Computed values

compound	method	remark	result
N2 on Te's site in free-standing monolayer 2H-MoTe2	HSE06	a lower bound, as the guest's own compounds aren't counted; not checked against measurements	E_f (q = 0, Mo-rich, μ_N from N2 gas) 2.54 eV; E_f (q = 0, Te-rich, μ_N from N2 gas) 3.04 eV
S-substitutional Sn in freestanding ML 2H-WS2	r²SCAN+rVV10	not checked against measurements	formation energy when neutral (from α-Sn and α-S) 3.48 eV
Ta on Mo's site beside O on S's site in free-standing monolayer 2H-MoS2	rev-vdW-DF2	a lower bound, as the guest's own compounds aren't counted; not checked against measurements	energy of formation of the uncharged defect in molybdenum-rich conditions, with tantalum referred to body-centred cubic Ta and oxygen to gaseous O2 -3.24 eV; energy of formation of the uncharged defect in sulfur-rich conditions, with tantalum referred to body-centred cubic Ta and oxygen to gaseous O2 -4.58 eV
Mo-substitutional Al in freestanding ML 2H-MoSe2	HSE06	a lower bound, as the guest's own compounds aren't counted; not checked against measurements	ΔE_f, neutral charge state, Mo-rich, Al supplied by fcc Al 2.87 eV; ΔE_f, neutral charge state, Se-rich, Al supplied by fcc Al 0.56 eV
N_Se in free-standing monolayer 2H-WSe2 under 4% biaxial tensile strain	rev-vdW-DF2	a lower bound, as the guest's own compounds aren't counted; not checked against measurements	E_f (q = 0, W-rich, μ_N from N2 gas) 0.69 eV; E_f (q = 0, Se-rich, μ_N from N2 gas) 1.37 eV
Cr on Pt's site in free-standing monolayer 1T-PtSe2	r²SCAN+rVV10	not checked against measurements	formation energy when neutral (from bcc Cr and fcc Pt) -0.16 eV
Sn on In's site beside a vacancy of Se in free-standing monolayer InSe	rev-vdW-DF2	not checked against measurements	formation energy when neutral (from α-Sn, solid In and solid Se) 2.47 eV
Ge replacing one Sn atom in isolated 1L puckered SnS	r²SCAN+rVV10	not checked against measurements	formation energy when neutral (from diamond-structure Ge and α-Sn) 0.49 eV
substitutional Br on the N site (Br_N) in freestanding monolayer h-BN	r²SCAN+rVV10	not checked against measurements	formation energy when neutral (from solid Br and N2 gas) 5.41 eV
F adatom, Se side, on free-standing monolayer Janus 2H-MoSSe	rev-vdW-DF2	not checked against measurements	formation energy for charge state q = 0, with F2 gas as the source -0.73 eV
1T-ZrS2 (monolayer, free-standing), defect: O adatom	rev-vdW-DF2	the same atoms are lower as another defect; not checked against measurements	formation energy for charge state q = 0, with O2 gas as the source -0.70 eV